Simulation summary

compound & space group & method & E$_f$ [eV/atom] \\
\hline
tetragonal radium bismuth oxide (Ra$_2$BiO$_4$) & I4/mmm, no. 139 & r2SCAN & -2.14 \\
hexagonal YSc$_3$Mg$_3$ intermetallic & P6$_3$/m, no. 176 & r2SCAN & 0.01 \\